First-principles data

We ran a learned potential, on a structure that the potential relaxed and DFT didn't on TaVGe [P4/nmm] and found that its V_MLIP (MLIP-relaxed geometry, not DFT-relaxed) is 15.16 Å3/atom, its ΔEf with both energy and relaxation from an ML potential instead of DFT is -0.433 eV atom⁻¹ and its energy relative to competing phases from a machine-learning potential, on a geometry optimized with the potential but not with DFT is 42 meV/atom.
When CaScHf2N4 [Imma, #74] is calculated with r2SCAN, the total magnetic moment per atom is 0.00 μB/atom.
We ran r2SCAN on orthorhombic lanthanum cuprate and found that its E_form is -2.85 eV atom⁻¹.
When Na3CuTe2 [Ibam, #72] is calculated with r2SCAN, the total magnetic moment per atom is 0.00 μB/atom.